formula & space group & functional & result \\
\hline
MgCd$_2$S$_3$ (magnesium cadmium sulfide) & Cmc2$_1$ & r2SCAN meta-GGA & Kurtz–Perry effective second-harmonic generation coefficient d$_{KP}$ 4.52 pm/V; largest second-harmonic generation d coefficient for all-parallel polarisations 8.25 pm/V; Miller's ratio 0.086 pm/V \\
hexagonal barium bromide & - & r2SCAN meta-GGA & Kurtz–Perry effective second-harmonic generation coefficient d$_{KP}$ 0.56 pm/V; largest second-harmonic generation d coefficient for all-parallel polarisations 0.81 pm/V; Miller's ratio 0.035 pm/V \\
Cu$_3$MgScSe$_4$ (copper magnesium scandium selenide) & P$\bar{4}$3m & r2SCAN meta-GGA & Kurtz–Perry effective second-harmonic generation coefficient d$_{KP}$ 9.65 pm/V; largest second-harmonic generation d coefficient for all-parallel polarisations 13.2 pm/V; index of refraction (n) 2.586; Miller's ratio 0.052 pm/V \\
Zn$_3$In$_2$Se$_6$ (zinc indium selenide) & R3 & r2SCAN meta-GGA & Kurtz–Perry effective second-harmonic generation coefficient d$_{KP}$ 21.8 pm/V; largest second-harmonic generation d coefficient for all-parallel polarisations 49.7 pm/V; Miller's ratio 0.118 pm/V \\